First-principles data

| formula | method | q_Bader(ads) [e] | ΔWF on adsorption, 1.07 nm² per adsorbate [eV] | largest harmonic frequency of the adsorbed species [cm-1] |
|---|---|---|---|---|
| CH2CH(CH2)O* on Rh(211) | rev-vdW-DF2 | -0.62 | -0.31 | 2998 |